First-principles data

Calculations on magnesium gallium chromium sulfide (Mg₂GaCr₃S₈) [R3̄m, No. 166] with DFT-r2SCAN yield a mean on-site force constant Φ_ii of Mg of 114 N/m, a mean on-site force constant Φ_ii of Ga of 110 N/m, a mean on-site force constant Φ_ii of Cr of 192 N/m and a mean on-site force constant Φ_ii of S of 144 N/m.

With r²SCAN+rVV10, we obtain for ZnC₂S₂O₆F₆ [R3̄, No. 148] a mean on-site force constant Φ_ii of Zn of 142 N/m, a mean on-site force constant Φ_ii of C of 769 N/m, a mean on-site force constant Φ_ii of S of 1241 N/m, a mean on-site force constant Φ_ii of O of 389 N/m and a mean on-site force constant Φ_ii of F of 282 N/m.

Calculations on strontium nickel cobalt fluoride (SrNiCoF₆) [P3̄1c, No. 163] with r²SCAN+U yield a mean on-site force constant Φ_ii of Sr of 123 N/m, a mean on-site force constant Φ_ii of Ni of 243 N/m, a mean on-site force constant Φ_ii of Co of 216 N/m and a mean on-site force constant Φ_ii of F of 104 N/m.

Calculations on delta-Y₂Si₂O₇ [Pnma, No. 62] with DFT-r2SCAN yield a mean on-site force constant Φ_ii of Y of 219 N/m, a mean on-site force constant Φ_ii of Si of 752 N/m and a mean on-site force constant Φ_ii of O of 302 N/m.